DFT results

Formula & System & Functional & Remark & Bond length d(Rh-H) [Å] & Shortest Rh–Rh bond length [Å] & max. Rh-Rh bond distance [Å] & Surface–adsorbate Rh–Si bond length [Å] \\
\hline
clean Rh(111) & surface Rh atom (bonded to H and 9 Rh, and to Si of the adsorbate; 0.1 Å above the adsorbate-free surface's top heavy atom; one of 3 alike) beside reacted SiH3Cl (split into ClSi (on Rh) and 3 × H (on Rh)), adsorbate coverage of 1.01 per nm² & r2SCAN+rVV10 & other products may be lower & 1.77 & 2.67 & 2.76 & 2.27 \\